compound & case & theory & O···O separation in the transition state, a bond that is broken [Å] & ν_imag of the transition state (lower bound) [1/cm] \\
\hline
Si(111) terminated with one H per outermost Si atom & etch step H2O2(g) → H2O (near the surface, with no covalent bond to it) + O (on its neighbour Si and the site's own Si), with the surface's Si-Si (the named bond) parted (the first reaction of H2O2 near the Si-Si back bond of (*Si)2SiF2; once the site has reacted with 1 HF), simulation cell with a 1.15 nm² cross-section parallel to the surface & r2SCAN+rVV10 & 1.64 & 315 \\